Calculated properties

gas-phase reaction Mg(Me-amd)2 + H2O → Mg(OH)(Me-amd) + HMe-amd, Me-amd: N,N'-dimethylacetamidinato | ωB97M-V//PBE0-D3(BJ) (remark: not checked against measurements) | Gibbs free energy of reaction at 298 K and 1 bar: 30 kJ/mol | Gibbs free energy of reaction at 500 K and 1 bar: 16 kJ/mol | Gibbs free energy of reaction at 700 K and 1 bar: 2 kJ/mol